{"compound": "tetragonal Sc4SbTe3", "space_group": "No. 139", "method": "r²SCAN+rVV10", "ΔEf [eV/atom]": -1.3}